First-principles data

Zn2Ir3Fe (space group Cmmm), (0 1 0) face, 12.7 Å thick film
functional: PBEsol+DMFT
largest persistent d-electron local moment in the paramagnet: 2.655 Bohr magnetons
max. d-shell μ_inst: 2.862 Bohr magnetons

Sn3Pb (space group I-42d)
functional: PET-MAD-S 1.6 (machine-learned potential)
highest Gamma-point phonon wavenumber of the calculated cell: 129.1 cm^-1
mixing energy relative to Sn and Pb in the I41/amd structure: 6.734 meV per atom

Cu2HfSi2 (space group I4/mmm)
functional: DFT-HSE06
average DOS within approximately ±0.4 eV of the Fermi level: 0.217 states/eV per atom

SrBaTe2 (space group R3m), neutral tellurium monovacancy (VTe) (site 2 of 2), 28-atom supercell
functional: SOGGA
remark: doubtful: the moment doesn't fit the electron count, so bands are partly filled on this k-mesh
net spin magnetic moment per cell: 0.750 Bohr magnetons
largest atomic spin magnetic moment: 0.011 Bohr magnetons

Ge8S3Se4Te (space group Pm), neutral sulfur monovacancy (VS) (site 3 of 3), vs. pure elements, 32 atoms/cell
functional: r2SCAN+rVV10
formation enthalpy: 2.6 eV

Nb3MnSe6 (space group P6322)
functional: DFT-r2SCAN
average DOS within approximately ±0.4 eV of the Fermi level: 0.380 states/eV per atom
spin polarization near EF: 40.40 %
largest atomic spin magnetic moment: 4.322 Bohr magnetons

Cu3Rh3Ir (space group P63/m), (0001) face, 10.8 Å thick film
functional: vdW-DF3-opt2
average DOS within approximately ±0.2 eV of the Fermi level: 1.165 states/eV per atom

AuCoHf2 (space group P21/m)
functional: HISS
calculated bandgap: 0.0 eV

Cu4MnS5 (space group I-4), (1 0 0) face, 16.2 Å thick film
functional: BEEF-vdW
remark: doubtful: it includes the strain energy of another functional's geometry
γ_surf: 0.6 J m⁻²

CaGeO3 perovskite (space group Pnma), Sr substituting for Ca, 1 in 8
functional: SevenNet-l3i5 (machine-learned potential)
substitutional energy: 0.4 eV

Pd3Ni (space group I4/mmm), Pt substituting for Ni, 1 in 8
functional: DFT-PBEsol
a: 3.804 Å
lattice parameter c: 7.627 Å
⟨d⟩ from the doped site to its 12 NNs: 2.724 Å
per-atom volume change ΔV/V0: 0.994 %

AgMo5 (space group P2/m)
functional: DFT (LDA)
remark: doubtful: it includes the strain energy of another functional's geometry
formation energy per atom: 0.2 eV per atom

AgSbS2 (space group Pnma)
functional: DFT-r2SCAN
calculated bandgap: 1.5 eV
experimental value: AgSbS2 (phase not stated): band gap 1.73 eV

Cs2GeSeTe (space group P21/m), (0 1 0) face, 8.8 Å thick film
functional: DFT-HSE06
ionisation energy: 3.5 eV

In2S2Se (space group R-3m), 2D form, 1 layer thick
functional: DFT (LDA)
CBM effective mass: 0.21 m_e

MoN (space group P63/mmc), Fe substituting for Mo (site 2 of 2), 1 in 16
functional: DFT-r2SCAN
average DOS within approximately ±0.4 eV of the Fermi level: 0.371 states/eV per atom
spin polarization near EF: -1.30 %
net spin magnetic moment per cell: 4.004 Bohr magnetons
largest atomic spin magnetic moment: 3.398 Bohr magnetons

HgSe (space group P42/mnm)
functional: TPSSh
remark: doubtful
calculated largest eigenvalue gap in the neighborhood of the Fermi level: 0.334 eV
calculated energy of the lowest unoccupied state relative to the highest occupied state: 0.334 eV
experimental value: HgSe (F-43m): band gap 0.0 eV (zero-gap material)

CaSiN2 (space group I-42d), (1 1 0) face, 7.4 Å thick film
functional: r2SCAN+D3(BJ)-ATM
ionisation energy: 4.6 eV

Pd4ZrCa3 (space group P4/mmm), (1 1 0) face, 7.2 Å thick film
functional: DFT-HSE06
work function Φ: 3.3 eV

Ir5Cr (space group P4/mmm), (1 1 0) face, 3.8 Å thick film
functional: HISS
average DOS within approximately ±0.2 eV of the Fermi level: 1.022 states/eV per atom

IrHfGe (space group Pnma), (1 0 0) face, 12.9 Å thick film
functional: r2SCAN+D3(BJ)+SOC
average DOS within approximately ±0.2 eV of the Fermi level: 0.350 states/eV per atom

scheelite-type LuLiF4, (0 0 1) face, 10.5 Å thick film
functional: DFT-r2SCAN
ionisation energy: 8.9 eV

AgPbAsS3 (space group P21/c), P substituting for S (3-fold site), 1 in 12
functional: DFT-r2SCAN
a: 5.923 Å
cell parameter along the b axis: 12.79 Å
lattice parameter c: 7.527 Å
⟨d⟩ from the doped site to its 3 NNs: 2.387 Å
per-atom volume change ΔV/V0: 0.357 %

RuMnScSi2 (space group I-4m2)
functional: DFT-r2SCAN
a: 3.880 Å
lattice parameter c: 10.18 Å